Simulation summary

compound; space group; theory; result
MgV4Os5; P4/mmm; r2SCAN, from the Fermi surface; mean plasma energy ħω_p 3.80 eV
LaNb2O6; C2/m; r²SCAN; "ħω_p,a 0.65 eV; plasma frequency for light polarized along b 3.73 eV; Drude plasma frequency for E ∥ c 0.29 eV"
Nb8GaC4; C2/m; r²SCAN; volume 14.2 Å³ per atom
Th3Au (023) surface; Cmcm; r2SCAN+rVV10; vacuum work function 3.56 eV
Ag3In(PO4)2; C2/m; the Bethe-Salpeter equation for an X-ray absorption spectrum (on r2SCAN's bands); Bethe–Salpeter P 1s photoabsorption cross section at the lowest-energy peak 0.54 Mb
Ca2PbGe2 (201) surface; P4/mbm; r²SCAN; E_surf 0.62 J/m²
Ga8O5(BO4)(BO3)3; Cm; HSE06 with spin-orbit coupling where it matters, averaged at 300 K, over all directions; HSE06 mean hole effective mass m_h* 37.84 m₀
C14 Laves phase NbFe2; -; r²SCAN; net magnetic moment μ 1.48 μB/atom